Calculated properties

kotulskite (PdTe) (space group P63/mmc), boron interstitial by r2SCAN (remark: with the framework broken) => binding energy of a single interstitial B atom -2.29 eV